| Crystal | Symmetry | System | Method | Remark | Density of states within about 0.2 eV of the Fermi level [states/eV per atom] |
|---|---|---|---|---|---|
| CrMoO₆ | P4/mmm, #123 | at 7.5 GPa | DFT (LDA) | doubtful | 0.443 |